TlCdRhCl6 [P312] (+1% biaxial strain in the (10-10) plane) was studied in PET-OMAD-S (machine-learned potential) (remark: without LO-TO splitting), where its highest Γ-point phonon frequency equals 312 1/cm.
B3 AlP was studied in PBEsol (remark: without LO-TO splitting), where its highest Γ-point phonon frequency equals 434 1/cm. As measured, it has a zone-centre TO phonon of 54.5 meV (zincblende).